## Y,F-codoped polar orthorhombic HfO₂ (Pca2₁) with Y on 6.25% of cation sites and F on 3.12% of anion sites, stress-free, one quasi-random Hf30Y2O62F2 cell
DFT-PBEsol results
remark: not checked against measurements
Hill bulk modulus: 214 GPa
Hill shear modulus: 108 GPa

## Gd+Ta co-substituted HfO₂ with the tetragonal P42/nmc structure (cation-site fractions: 12.5% Gd, 12.5% Ta), stress-free, one quasi-random Hf24Gd4Ta4O64 cell
r2SCAN+rVV10 results
remark: not checked against measurements; the tetragonal cell is distorted, and is tetragonal only on average
Hill bulk modulus: 209 GPa
Hill shear modulus: 61 GPa

## vacancy-compensated Mn-doped Pca2₁ Hf₀.₅Zr₀.₅O₂, Mn on 9.38% of cation sites and vacancies on 4.69% of O sites, stress-free, one quasi-random Zr15Hf14Mn3O61 cell
DFT-HSE06 results
remark: not checked against measurements
Hill bulk modulus: 191 GPa
Hill shear modulus: 84 GPa

## polar orthorhombic (Pca21) HfO2 with Zr on 75% of the cation sites, stress-free, one quasi-random Zr24Hf8O64 cell
DFT-PBEsol results
remark: not checked against measurements
Hill bulk modulus: 212 GPa
Hill shear modulus: 106 GPa

## vacancy-compensated Mn-doped Pca2₁ Hf₀.₅Zr₀.₅O₂, Mn on 3.12% of cation sites and vacancies on 1.56% of O sites, stress-free, one quasi-random Zr16Hf15MnO63 cell
DFT-PBEsol results
remark: not checked against measurements
Hill bulk modulus: 207 GPa
Hill shear modulus: 101 GPa

## Y/Ta co-substituted Pca2₁ ZrO₂ (Y on 3.12% of cation sites, Ta on 3.12% of cation sites), stress-free, one quasi-random Zr30YTaO64 cell
DFT-r2SCAN results
remark: not checked against measurements
Hill bulk modulus: 201 GPa
Hill shear modulus: 105 GPa

## polar Pca2₁ phase of HfO₂ doped with N on 3.12% of anion sites and compensated by vacancies on 1.56% of O sites, stress-free, Hf32O61N2 cell
DFT-r2SCAN results
remark: not checked against measurements
Hill bulk modulus: 225 GPa
Hill shear modulus: 114 GPa

## polar orthorhombic (Pca21) ZrO2 with Ti on 12.5% of the cation sites, stress-free, one quasi-random Zr28Ti4O64 cell
DFT-PBEsol results
remark: not checked against measurements; uncertain, as one strain is very soft
Hill bulk modulus: 157 GPa
Hill shear modulus: 93 GPa

## Y,F-codoped polar orthorhombic ZrO₂ (Pca2₁) with Y on 6.25% of cation sites and F on 3.12% of anion sites, stress-free, one quasi-random Zr30Y2O62F2 cell
r2SCAN+rVV10 results
remark: not checked against measurements
Hill bulk modulus: 206 GPa
Hill shear modulus: 105 GPa

## C-doped m-ZrO₂ (P21/c), 12.5 cat% C, stress-free, one quasi-random Zr28C4O64 cell
r2SCAN+rVV10 results
remark: not checked against measurements
Hill bulk modulus: 164 GPa
Hill shear modulus: 73 GPa

## polar orthorhombic (Pca21) Hf₀.₅Zr₀.₅O₂ with Si on 6.25% of the cation sites, stress-free, one quasi-random Hf15Zr15Si2O64 cell
DFT-r2SCAN results
remark: not checked against measurements; uncertain, as one strain is very soft
Hill bulk modulus: 145 GPa
Hill shear modulus: 42 GPa

## Ta,N-codoped polar orthorhombic HfO₂ (Pca2₁) with Ta on 6.25% of cation sites and N on 3.12% of anion sites, stress-free, one quasi-random Hf30Ta2O62N2 cell
r2SCAN+rVV10 results
remark: not checked against measurements
Hill bulk modulus: 229 GPa
Hill shear modulus: 121 GPa

## polar orthorhombic (Pca21) HfO2 with In on 3.12% of the cation sites and Ta on 3.12% of the cation sites, stress-free, one quasi-random Hf30InTaO64 cell
DFT-r2SCAN results
remark: not checked against measurements
Hill bulk modulus: 217 GPa
Hill shear modulus: 116 GPa

## polar orthorhombic (space group No. 29) ZrO₂ co-substituted with La (6.25% of cation sites) and Y (6.25% of cation sites) plus compensating O-site vacancies (3.12% of O sites), stress-free, one quasi-random Zr28La2Y2O62 cell
r2SCAN+rVV10 results
remark: not checked against measurements; the polar phase is strongly distorted
Hill bulk modulus: 199 GPa
Hill shear modulus: 73 GPa

## polar orthorhombic (Pca21) HfO2 with N on 1.56% of the anion sites and F on 1.56% of the anion sites, stress-free, Hf32O62NF cell
DFT-HSE06 results
remark: not checked against measurements
Hill bulk modulus: 222 GPa
Hill shear modulus: 118 GPa

## Al-doped polar orthorhombic (Pca2_1) HfO₂ with Al on 6.25% of cation sites, compensating vacancies on 1.56% and uncompensated vacancies on 1.56% of the O sites, stress-free, one quasi-random Hf30Al2O62 cell
DFT (LDA) results
remark: not checked against measurements
Hill bulk modulus: 227 GPa
Hill shear modulus: 105 GPa